Calculated properties

RPBE+SOC run on Mo₃Se₄Te₂, nanosheet finished: calculated VBM–CBM gap = 0.0 eV